First-principles data

At the a learned potential, on slabs that it relaxed and DFT didn't level, tetragonal Sr4In2N [I41/amd] shows an area-weighted surface energy of the Wulff shape (MLIP-relaxed slabs, no DFT relaxation) of 0.71 J m⁻², a percentage area of the dominant form in the equilibrium habit, from slabs optimised with a machine-learned interatomic potential and not DFT of 28 %, a Wulff shape flatness (MLIP-relaxed slabs, no DFT relaxation) of 1, an equilibrium morphology elongation (slabs optimised with an ML potential, not with DFT) of 1.12 and an equilibrium morphology sphericity (slabs optimised by ML potential, not by DFT) of 0.95. At the HSE06 with spin-orbit coupling level, MgZn4Te5 [P3m1] shows a computed Eg of 1.98 eV.